With DFT (r2SCAN), we obtain for Ca3Pd2Zn9 (Immm) an absorption of a small sphere in water (400 to 700 nm) of 25 μm²/μm³ and an absorption of a small sphere in water (700 to 1350 nm) of 3.4 μm²/μm³.
Calculations on MgAg6Ga5 (C2/m) with DFT (r2SCAN) yield an absorption of a small sphere in water (400 to 700 nm) of 8.4 μm²/μm³ and an absorption of a small sphere in water (700 to 1350 nm) of 2.1 μm²/μm³.
With DFT (r2SCAN), we obtain for BaZnAl₃ (No. 107) an absorption of a small sphere in water (400 to 700 nm) of 12 μm²/μm³ and an absorption of a small sphere in water (700 to 1350 nm) of 5.7 μm²/μm³.
With r²SCAN+rVV10, we obtain for 1T-PdSe₂ an absorption of a small sphere in water (400 to 700 nm) of 13 μm²/μm³ and an absorption of a small sphere in water (700 to 1350 nm) of 3.8 μm²/μm³.
Calculations on AlB2-type HoB₂ with DFT (r2SCAN) yield an absorption of a small sphere in water (400 to 700 nm) of 17 μm²/μm³ and an absorption of a small sphere in water (700 to 1350 nm) of 15 μm²/μm³.
With DFT (r2SCAN), we obtain for Ca₄PtCu (No. 15) an absorption of a small sphere in water (400 to 700 nm) of 50 μm²/μm³ and an absorption of a small sphere in water (700 to 1350 nm) of 5.4 μm²/μm³.
With DFT (r2SCAN), we obtain for Sr₂Pt₃Cu (No. 166) an absorption of a small sphere in water (400 to 700 nm) of 19 μm²/μm³ and an absorption of a small sphere in water (700 to 1350 nm) of 5.6 μm²/μm³.
With DFT (r2SCAN), we obtain for Sr₂Zn₆Si₃ (No. 189) an absorption of a small sphere in water (400 to 700 nm) of 8.0 μm²/μm³ and an absorption of a small sphere in water (700 to 1350 nm) of 4.4 μm²/μm³.
With DFT (r2SCAN), we obtain for NaLaGa₄ (No. 187) an absorption of a small sphere in water (400 to 700 nm) of 11 μm²/μm³ and an absorption of a small sphere in water (700 to 1350 nm) of 2.1 μm²/μm³.
Calculations on Ba2LaS3 (P-3m1) with r²SCAN+rVV10 yield an absorption of a small sphere in water (400 to 700 nm) of 5.5 μm²/μm³ and an absorption of a small sphere in water (700 to 1350 nm) of 25 μm²/μm³.
Calculations on Ba₂AgTeO₆ (No. 225) with DFT (r2SCAN) yield an absorption of a small sphere in water (400 to 700 nm) of 10 μm²/μm³ and an absorption of a small sphere in water (700 to 1350 nm) of 20 μm²/μm³.
With DFT (r2SCAN), we obtain for HfTi₂C (No. 166) an absorption of a small sphere in water (400 to 700 nm) of 13 μm²/μm³ and an absorption of a small sphere in water (700 to 1350 nm) of 8.6 μm²/μm³.
Calculations on Sr₂Pt₃Au₄ (No. 69) with DFT (r2SCAN) yield an absorption of a small sphere in water (400 to 700 nm) of 17 μm²/μm³ and an absorption of a small sphere in water (700 to 1350 nm) of 5.0 μm²/μm³.
With DFT (r2SCAN), we obtain for Li₅Au₅Ge₂ (No. 166) an absorption of a small sphere in water (400 to 700 nm) of 20 μm²/μm³ and an absorption of a small sphere in water (700 to 1350 nm) of 5.4 μm²/μm³.
With DFT (r2SCAN), we obtain for La₃Ir₂Ga₃ (No. 12) an absorption of a small sphere in water (400 to 700 nm) of 17 μm²/μm³ and an absorption of a small sphere in water (700 to 1350 nm) of 5.4 μm²/μm³.
Calculations on Rh₅In₆ (No. 71) with DFT (r2SCAN) yield an absorption of a small sphere in water (400 to 700 nm) of 22 μm²/μm³ and an absorption of a small sphere in water (700 to 1350 nm) of 6.2 μm²/μm³.
Calculations on Ti₂VW (No. 216) with DFT (r2SCAN) yield an absorption of a small sphere in water (400 to 700 nm) of 13 μm²/μm³ and an absorption of a small sphere in water (700 to 1350 nm) of 5.0 μm²/μm³.
Calculations on Hf₈Al (No. 139) with DFT (r2SCAN) yield an absorption of a small sphere in water (400 to 700 nm) of 18 μm²/μm³ and an absorption of a small sphere in water (700 to 1350 nm) of 4.4 μm²/μm³.
Calculations on Mg₃Ni₂Ir₃B (No. 189) with DFT (r2SCAN) yield an absorption of a small sphere in water (400 to 700 nm) of 16 μm²/μm³ and an absorption of a small sphere in water (700 to 1350 nm) of 6.4 μm²/μm³.
With DFT (r2SCAN), we obtain for ZrNiPd (No. 12) an absorption of a small sphere in water (400 to 700 nm) of 9.8 μm²/μm³ and an absorption of a small sphere in water (700 to 1350 nm) of 7.1 μm²/μm³.
Calculations on Sc₂AlB₆ (No. 191) with DFT (r2SCAN) yield an absorption of a small sphere in water (400 to 700 nm) of 15 μm²/μm³ and an absorption of a small sphere in water (700 to 1350 nm) of 11 μm²/μm³.
Calculations on Mg₂Si (No. 62) with DFT (r2SCAN) yield an absorption of a small sphere in water (400 to 700 nm) of 6.2 μm²/μm³ and an absorption of a small sphere in water (700 to 1350 nm) of 1.4 μm²/μm³.
With DFT (r2SCAN), we obtain for LaMgPt2Si2 (P-3m1) an absorption of a small sphere in water (400 to 700 nm) of 21 μm²/μm³ and an absorption of a small sphere in water (700 to 1350 nm) of 6.7 μm²/μm³.
With DFT (r2SCAN), we obtain for Ba₂Pd₆GeB (No. 166) an absorption of a small sphere in water (400 to 700 nm) of 21 μm²/μm³ and an absorption of a small sphere in water (700 to 1350 nm) of 8.8 μm²/μm³.